DFT results

With r2SCAN+rVV10 on rescaled r2SCAN geometries, we obtain for C_i migration in W (Im-3m) (remark: the same calculation in r2SCAN missed its lab check on diffusivities) a classical energy barrier to three-dimensional migration (no ZPE) of 1.64 eV and a ZPE-corrected 3D migration barrier (ZPE from r2SCAN) of 1.60 eV.

With PBEsol on rescaled r2SCAN geometries, we obtain for C_i migration in AlRu (Pm-3m) (remark: not checked against measurements) a classical energy barrier to three-dimensional migration (no ZPE) of 1.71 eV and a ZPE-corrected 3D migration barrier (ZPE from r2SCAN) of 1.67 eV.

With PBEsol on rescaled r2SCAN geometries, we obtain for He migration by the interstitial mechanism in TiSi2 (Fddd) (remark: not checked against measurements) a classical energy barrier to three-dimensional migration (no ZPE) of 0.24 eV and a ZPE-corrected 3D migration barrier (ZPE from r2SCAN) of 0.21 eV.

With RPBE on rescaled r2SCAN geometries, we obtain for N migration by the interstitial mechanism in Al3Sc (Pm-3m) (remark: not checked against measurements) a classical energy barrier to three-dimensional migration (no ZPE) of 0.92 eV and a ZPE-corrected 3D migration barrier (ZPE from r2SCAN) of 0.91 eV.